Calculated properties

When a single N-for-O substitution in amorphous-phase InGaZnO4 (where the host O had one 1.83 Å bond to Ga and three bonds to In of 2.11, 2.18 and 2.27 Å) is calculated with DFT (r2SCAN) (remark: a learned potential made the glass; not checked against measurements, and a related check on crystals missed; one site in one model), the reaction energy of filling the O vacancy (negative if favourable) (from ½N2, charge 0 when empty and -1 when filled, Fermi level at the conduction band minimum) is 0.20 eV and the reaction energy of filling the O vacancy (negative if favourable) (from ½N2, charge +2 when empty and -1 when filled, Fermi level at the conduction band minimum) is 0.08 eV.